Computed values

Q: What does r2SCAN molecular dynamics give for the recoil ejection of Al from the surface of reconstructed F-terminated a-Al₂O₃ surface (0 K, 1.11 nm² cell, Al kicked outward along the normal, 3 Al-O and 1 Al-F bonds to the surface, 2.74 Å below the topmost atom) (remark: not checked against measurements; it probably comes clear as an ion, and the cost of making it neutral is counted; a learned potential made the glass)?
A: The outward E_kin of Al after escape (estimate for 20.64 eV recoil) is 0.61 eV.